Calculated properties

GGA-PBE run on Au2CuSn3 intermetallic (space group P-3m1), As(Sn) center (site 1 of 3), sublattice concentration 1/18 finished: density of states within about 0.4 eV of the Fermi energy = 0.338 states/eV per atom